Calculated properties

[r²SCAN] HfMn3 (P3m1), no spin: crystal density = 10.98 g/cm^3, cohesion energy = 3.78 eV atom⁻¹, total DOS at the Fermi energy = 1.622 per eV per atom
[r²SCAN] Ba2PdGe3 (Fmmm): G = 31 GPa, Young's modulus E = 79 GPa